{"formula": "GeS", "case": "indium incorporated on the germanium sublattice (InGe) in a sheet, substitution level 1/16", "xc": "HISS", "remark": "doubtful", "electron affinity χ [eV]": 4.99}
{"formula": "PdPtLa2Mg4", "sg": "Amm2", "case": "(010) slab, slab thickness = 6.4 Å", "xc": "hybrid DFT (HSE06)", "WF [eV]": 3.20}
{"formula": "BiSb3Te6", "sg": "P21/m", "case": "(010) surface, 4.3 Å film", "xc": "DFT (PBEsol)", "IP [eV]": 4.99}
{"formula": "Ti3Se4", "sg": "C2/m", "case": "(110) slab, slab thickness = 13.3 Å", "xc": "optB88-vdW", "average DOS within approximately ±0.2 eV of the Fermi level [states/eV per atom]": 0.828}
{"formula": "ScOCl", "sg": "Pmmn", "case": "sheet, layer count 1", "xc": "rVV10", "electron affinity χ [eV]": 4.18}
{"formula": "MnSbTe", "sg": "P21/c", "case": "(001) slab, slab thickness = 11.8 Å", "xc": "DFT (r2SCAN)", "remark": "doubtful", "WF [eV]": 4.54}
{"formula": "Al3Ti2", "case": "(100) film, approximately 8 Å thick, {110} in cubic notation, with silicon replacing the outermost aluminum", "xc": "hybrid DFT (HSE06)", "WF [eV]": 3.87}
{"formula": "SnSi4Ge4C", "sg": "Cm", "xc": "DFT (r2SCAN)", "formation enthalpy [eV atom⁻¹]": 0.20}
{"formula": "ordered MoS0.5Se1.5", "sg": "P3m1", "case": "neutral selenium-on-sulfur antisite (SeS), simulation box of 24 atoms", "xc": "PBE0@PBE", "calculated largest eigenvalue gap in the neighborhood of the Fermi level [eV]": 1.939, "calculated occupied-unoccupied gap [eV]": 1.939}
{"formula": "Ca6Ir6AlGa2", "sg": "Immm", "xc": "DFT (PBEsol)", "calculated VBM–CBM gap [eV]": 0.00}
{"formula": "CuLi3Cl4", "sg": "R3m", "case": "oxygen incorporated on the chlorine sublattice (OCl) (site 4 of 4), substitution level 1/16", "xc": "RS-DDH", "calculated occupied-unoccupied gap [eV]": 0.000, "net magnetic moment of the simulation cell (spin only) [μB]": 1, "largest atomic spin magnetic moment [μB]": 0.384}
{"formula": "YAu4Zn3", "sg": "R-3m", "case": "(10-10) surface, 6.4 Å film", "xc": "hybrid DFT (HSE06)", "average DOS within approximately ±0.2 eV of the Fermi level [states/eV per atom]": 0.342}
{"formula": "Ag2K2GeSe4", "sg": "Fddd", "experimental value": "Ag2K2GeSe4 (orthorhombic): band gap = 2.0 eV", "xc": "PBEsol+D3(BJ)", "calculated VBM–CBM gap [eV]": 1.07}
{"formula": "SnNiCu2O4", "sg": "P2/m", "case": "neutral nickel vacancy (VNi), simulation box of 32 atoms", "xc": "HISS", "calculated largest eigenvalue gap in the neighborhood of the Fermi level [eV]": 1.358, "calculated occupied-unoccupied gap [eV]": 0.000, "net magnetic moment of the simulation cell (spin only) [μB]": 4, "largest atomic spin magnetic moment [μB]": 1.764}
{"formula": "PdCoCaGe2", "sg": "I-4m2", "case": "(100) slab, slab thickness = 4.1 Å", "xc": "DFT (PBEsol)", "WF [eV]": 4.11}
{"formula": "Sn2Ni3Au2", "sg": "R-3m", "case": "neutral gold interstitial (Au_i), simulation box of 28 atoms", "xc": "DFT (PBEsol)", "average DOS within approximately ±0.4 eV of the Fermi level [states/eV per atom]": 0.462}
{"formula": "In2Ga3P3S3", "sg": "Pmm2", "xc": "DFT (r2SCAN)", "bulk modulus B0 [GPa]": 52}
{"formula": "GaAu3Sr2", "sg": "Pmm2", "case": "neutral gold-on-gallium antisite (AuGa), simulation box of 24 atoms", "xc": "hybrid DFT (HSE06)", "average DOS within approximately ±0.4 eV of the Fermi level [states/eV per atom]": 0.431}
{"formula": "SnAg2BeSe4", "sg": "I-4", "case": "(100) slab, slab thickness = 11.8 Å", "xc": "DFT (r2SCAN)", "average distance from each atom to its closest neighbor [Å]": 2.383, "geometric slab thickness excluding atomic radii [Å]": 12.18, "minimum nearest-neighbour distance [Å]": 2.195}
{"formula": "Ga2Zn2Ag7", "sg": "Imm2", "case": "(010) slab, slab thickness = 11.7 Å", "xc": "DFT (r2SCAN)", "WF [eV]": 4.25}
{"formula": "ordered CaS0.8Se0.2", "sg": "C2/m", "case": "(100) slab, slab thickness = 11.6 Å", "xc": "hybrid DFT (HSE06)", "γ_surf [J/m²]": 1.31}
{"formula": "ordered Mg0.75Cd0.125Zn0.125O", "sg": "Cmmm", "case": "neutral hydrogen interstitial defect (H_i), simulation box of 32 atoms", "xc": "hybrid DFT (HSE06)", "calculated largest eigenvalue gap in the neighborhood of the Fermi level [eV]": 2.678, "calculated occupied-unoccupied gap [eV]": 0.000}
{"formula": "ordered In0.25Al0.75Sb", "sg": "Cm", "case": "(010) slab, slab thickness = 11.1 Å", "xc": "hybrid DFT (HSE06)", "γ_surf [J/m²]": 0.56}
{"formula": "AuAsTe", "sg": "C2/m", "case": "(001) slab, slab thickness = 19.7 Å", "xc": "mTASK", "WF [eV]": 4.12}